Formula; Space group; System; Theory; Remark; Result
TiN (titanium nitride); Fm-3m; uniaxial strain εzz, z ⊥ (111), εxx = εyy = εxy = 0; PBEsol; -; "true stress at 1.2% tensile strain 6.30 GPa; true stress at 3% tensile strain 15.2 GPa; true stress at 6% tensile strain 28.5 GPa; true stress at 9% tensile strain 40.4 GPa; true stress at 12% tensile strain 50.9 GPa"
AlN (aluminum nitride); P63mc; wurtzite-type, uniaxial tension along [0001] superimposed on a constant 8 GPa hydrostatic pressure, other stresses relaxed, stress and strain excluding the hydrostatic preload; r²SCAN; -; "true stress at 1% tensile strain 3.60 GPa; true stress at 2.5% tensile strain 9.29 GPa; true stress at 5% tensile strain 19.1 GPa; true stress at 7.5% tensile strain 28.7 GPa; true stress at 10% tensile strain 37.6 GPa; true stress at 12.5% tensile strain 45.1 GPa"
InP (indium phosphide); F-43m; uniaxial strain εzz, z ⊥ (100), εxx = εyy = εxy = 0; RPBE; -; "true stress at 18% tensile strain 11.2 GPa; true stress at 21% tensile strain 12.4 GPa; true stress at 24% tensile strain 13.4 GPa; true stress at 27% tensile strain 14.2 GPa; true stress at 30% tensile strain 14.7 GPa; true stress at 33% tensile strain 15.1 GPa"
Si3N4 (silicon nitride); P63/m; β-Si3N4 structure, uniaxial tensile stress along [0001]; r²SCAN; -; "true stress at 1% tensile strain 5.20 GPa; true stress at 2.5% tensile strain 12.5 GPa; true stress at 5% tensile strain 23.3 GPa; true stress at 7.5% tensile strain 32.6 GPa; true stress at 10% tensile strain 40.4 GPa; true stress at 12.5% tensile strain 46.7 GPa"
Mo (molybdenum); Im-3m; uniaxial strain εzz, z ⊥ (110), εxx = εyy = εxy = 0; RPBE; -; "true stress at 1.2% tensile strain 4.53 GPa; true stress at 3% tensile strain 10.7 GPa; true stress at 6% tensile strain 19.5 GPa; true stress at 9% tensile strain 26.4 GPa; true stress at 12% tensile strain 31.4 GPa; true stress at 15% tensile strain 34.9 GPa"
TaN (tantalum nitride); Fm-3m; stretched along [100], otherwise unconstrained; RPBE; in r2SCAN the structure is unstable, or nearly so, even before it's strained; "true stress at 12.5% tensile strain 22.3 GPa; true stress at 13.8% tensile strain 21.7 GPa; true stress at 15% tensile strain 21.3 GPa"
SrTiO3 (strontium titanate); Pm-3m; cubic perovskite structure, in tension along [100], other stresses relaxed; r²SCAN; in r2SCAN the structure is unstable, or nearly so, even before it's strained; "true stress at 1% tensile strain 2.86 GPa; true stress at 2.5% tensile strain 6.66 GPa; true stress at 5% tensile strain 11.8 GPa; true stress at 7.5% tensile strain 15.8 GPa; true stress at 10% tensile strain 18.8 GPa; true stress at 12.5% tensile strain 21.1 GPa"
CoSi2; Fm-3m; fluorite-type structure, under a constant hydrostatic tension of 2 GPa, in tension along [111], other stresses relaxed, stress and strain counted from the hydrostatic state; RPBE; -; true stress at 22.5% tensile strain 25.9 GPa
Ge (germanium); Fd-3m; uniaxial tension along [111] superimposed on a constant hydrostatic pressure of 4 GPa, other stress components relaxed, stress and strain relative to the hydrostatic state; PBEsol; -; "true stress at 1% tensile strain 1.56 GPa; true stress at 2.5% tensile strain 3.82 GPa; true stress at 5% tensile strain 7.24 GPa; true stress at 7.5% tensile strain 10.3 GPa; true stress at 10% tensile strain 12.9 GPa; true stress at 12.5% tensile strain 14.7 GPa"
Al2O3; R-3c; corundum-type structure, in uniaxial strain normal to (11-20), lateral lattice held; PBEsol; past the first instability in r2SCAN; "true stress at 15% tensile strain 40.1 GPa; true stress at 15.8% tensile strain 39.8 GPa; true stress at 16.5% tensile strain 39.4 GPa; true stress at 16.9% tensile strain 39.0 GPa; true stress at 17.2% tensile strain 38.0 GPa; true stress at 18% tensile strain 36.0 GPa"
Si; Fd-3m; under a constant hydrostatic tension of 2 GPa, in tension along [111], other stresses relaxed, stress and strain counted from the hydrostatic state; RPBE; -; "true stress at 1% tensile strain 1.62 GPa; true stress at 2.5% tensile strain 3.95 GPa; true stress at 5% tensile strain 7.52 GPa; true stress at 7.5% tensile strain 10.6 GPa; true stress at 10% tensile strain 13.1 GPa; true stress at 12.5% tensile strain 14.9 GPa"
GaN (gallium nitride); P63mc; WZ, [2-1-10] tension, other σij = 0; RPBE; -; true stress at 30% tensile strain 32.3 GPa
C (carbon); Fd-3m; uniaxial strain εzz, z ⊥ (111), εxx = εyy = εxy = 0; RPBE; -; "true stress at 1.2% tensile strain 13.2 GPa; true stress at 3% tensile strain 30.9 GPa; true stress at 6% tensile strain 54.8 GPa; true stress at 9% tensile strain 71.2 GPa; true stress at 12% tensile strain 78.6 GPa; true stress at 12.8% tensile strain 79.1 GPa"
GaAs; F-43m; under a constant hydrostatic tension of 2 GPa, in tension along [100], other stresses relaxed, stress and strain counted from the hydrostatic state; r²SCAN; -; "true stress at 30% tensile strain 18.8 GPa; true stress at 32.5% tensile strain 19.0 GPa; true stress at 35% tensile strain 18.7 GPa; true stress at 37.5% tensile strain 18.2 GPa"
Ta (tantalum); Im-3m; stretched along [110], otherwise unconstrained; r²SCAN; -; "true stress at 1% tensile strain 1.82 GPa; true stress at 2.5% tensile strain 4.64 GPa; true stress at 5% tensile strain 8.64 GPa; true stress at 7.5% tensile strain 11.4 GPa"
SiO2 (silica); P3121; low-quartz structure, uniaxial strain ⊥ (0001), laterally clamped; PBEsol; -; true stress at 48% tensile strain 43.2 GPa